We ran r2SCAN on NaLiMgSe<sub>2</sub> (sodium lithium magnesium selenide) (I-4m2) and found that its mean atomic volume is 23.2 Å³ per atom.
We ran PBEsol on PtPdNi<sub>2</sub>Si<sub>2</sub> (platinum palladium nickel silicide) (P4mm) (uniaxially strained by -1.6% along [001]) and found that its mean atomic volume is 12.4 Å³ per atom.
When Cu2CrBr6 (R-3) is calculated with rVV10+SOC, the total magnetic moment per atom is 0.44 μ_B/atom.
When GePb<sub>9</sub> (R3m) is calculated with HSE06, the ΔE<sub>f</sub> is 0.26 eV atom⁻¹.
We ran MACE-MPA-0+D3(BJ) (machine-learned potential) on YAlCO (P6<sub>3</sub>mc) and found that its mean atomic volume is 13.3 Å³ per atom.
When Sn<sub>6</sub>Si<sub>3</sub>Ge (R3m) (uniaxially strained by +1% along [11-20]) is calculated with PBEsol, the lowest optical-branch frequency at the BZ center (negative for an imaginary mode) is 29.31 cm^-1.
We ran PET-OMAD-S (machine-learned potential) on Ga<sub>2</sub>AlPSb<sub>2</sub> (Imm2) and found that its mean atomic volume is 25.6 Å³ per atom.
When GaAl<sub>3</sub>As<sub>4</sub> (gallium aluminum arsenide) (P-3m1) is calculated with HSE12s, the mean atomic volume is 18.2 Å³ per atom.
When intermetallic Zr<sub>3</sub>RhNi<sub>2</sub> (P4/mmm) is calculated with PBEsol, the incompressibility is 160 GPa.
We ran LDA on In<sub>4</sub>GaAsSb<sub>4</sub> (Imm2) (-2.4% biaxial strain parallel to (001)) and found that its energy relative to the unstrained structure is 8.399 meV/atom and its ⟨σ<sub>∥</sub>⟩ (tension positive) is -1.843 GPa.
When Ti4AuAsO2 (P-6m2) is calculated with HSE06, the DOS within ~0.2 eV of E<sub>F</sub> is 0.319 states/eV per atom.
When Ge3N4 (phase not stated) is measured, the formation enthalpy is -63 kJ/mol, or -0.0933 eV/atom. When gamma-Ge3N4 (Fd-3m) is calculated with LDA (remark: doubtful: it includes the strain energy of another functional's geometry), the ΔE<sub>f</sub> is -0.45 eV atom⁻¹.
We ran PBEsol on PtAg5 (Cmmm) and found that its lowest optical-branch frequency at the BZ center (negative for an imaginary mode) is 98.68 cm^-1.
We ran r2SCAN on Hf3ZrSe6Te2 (P2/m) (remark: doubtful: it includes the strain energy of another functional's geometry) and found that its ΔE<sub>f</sub> is -1.42 eV atom⁻¹.
When Cs<sub>3</sub>At<sub>2</sub>IBr<sub>3</sub>Cl<sub>3</sub> (Cm) is calculated with PET-MAD-S 1.6+D3(BJ) (machine-learned potential) (remark: without LO-TO splitting), the maximum zone-center phonon frequency (no LO-TO splitting) is 232 cm^-1.
When intermetallic V<sub>2</sub>Al (I4/mmm) is calculated with HSE06, the incompressibility is 166 GPa.
We ran PBEsol on intermetallic SrCa<sub>3</sub>Rh<sub>6</sub>Mg<sub>2</sub> (R3m) and found that its shear sound speed (polycrystalline) is 2.228 km/s and its θ<sub>D</sub>^el is 281.9 K.
We ran r2SCAN+D3(BJ) on HfPt<sub>2</sub>S<sub>3</sub>Se<sub>3</sub> (P3m1) and found that its mean atomic volume is 21.0 Å³ per atom.
When In<sub>2</sub>AlP<sub>3</sub> (indium aluminum phosphide) (Cm) is calculated with PBEsol, the DOS within ~0.2 eV of E<sub>F</sub> is 0.350 states/eV per atom.
When AgMgInS3 (Cm) is calculated with PET-OMat-S (machine-learned potential), the G<sub>Hill</sub> is 15.88 GPa, the Young's modulus (Voigt–Reuss–Hill average) is 43.20 GPa, the Poisson's ratio (Hill) is 0.360, the longitudinal acoustic velocity (polycrystalline average) is 4.327 km/s, the shear sound speed (polycrystalline) is 2.025 km/s and the θ<sub>D</sub>^el is 233.6 K.
Experiment gives Sn (I41/amd) a resistivity of 11.5 μΩ cm (293 K, bulk). We ran PBEsol on white tin (Sn) and found that its ρ(300 K) is 9.8 micro-ohm cm.
We ran r2SCAN+rVV10+SOC on CdGe2As2 (R-3m) and found that its ΔE<sub>f</sub> is 0.02 eV atom⁻¹.
We ran r2SCAN on LaOsSi<sub>3</sub> (lanthanum osmium silicide) (I4mm) (-2% biaxial strain parallel to (001)) and found that its DOS within ~0.2 eV of E<sub>F</sub> is 0.354 states/eV per atom, its energy relative to the unstrained structure is 10.34 meV/atom and its ⟨σ<sub>∥</sub>⟩ (tension positive) is -4.707 GPa.
We ran PBEsol on intermetallic VTa<sub>2</sub>W<sub>3</sub> (P4/mmm) (keeping the TiTa<sub>2</sub>W<sub>3</sub> lattice) and found that its ρ<sub>ab</sub> (phonon-limited, 300 K) is 7.753 micro-ohm cm, its ρ<sub>ph</sub>(300 K) along c is 9.869 micro-ohm cm, its electron-phonon coupling strength λ is 0.477 and its electron mean free path λ (300 K) is 9.224 nm.
When GaAl2P2As (P3m1) is calculated with r2SCAN (remark: without LO-TO splitting), the maximum zone-center phonon frequency (no LO-TO splitting) is 441 cm^-1.
We ran MACE-MPA-0 (machine-learned potential) on intermetallic BaZn (R-3m) and found that its mean atomic volume is 40.7 Å³ per atom.
When K<sub>2</sub>Li<sub>2</sub>SnTe<sub>4</sub> (potassium lithium tin telluride) (Fmm2) (+3.6% biaxial strain parallel to (001)) is calculated with r2SCAN+D3(BJ)-ATM, the calculated smallest direct gap is 1.628 eV.
When SrLa2Al2 (Cmmm) is calculated with PET-MAD-S 1.6 (machine-learned potential) (remark: without LO-TO splitting), the maximum zone-center phonon frequency (no LO-TO splitting) is 297 cm^-1.
When Ta<sub>2</sub>V<sub>2</sub>CN (P-3m1) is calculated with LDA, the DOS within ~0.2 eV of E<sub>F</sub> is 0.485 states/eV per atom.
In experiments on unstrained ZnTiO3 (R-3), the band gap is 3.06 eV. When LiNbO3-type ZnTiO3 (R3c) (-1.6% uniaxial strain along [1-100]) is calculated with HSE06, the calculated smallest direct gap is 4.553 eV.
When Ag<sub>2</sub>CdSiSe<sub>2</sub>S<sub>2</sub> (Pc) is calculated with HSE06, the mean atomic volume is 24.2 Å³ per atom.
We ran r2SCANh on CsAlBiH (cesium aluminum bismuth hydride) (P3m1) and found that its mean atomic volume is 30.2 Å³ per atom.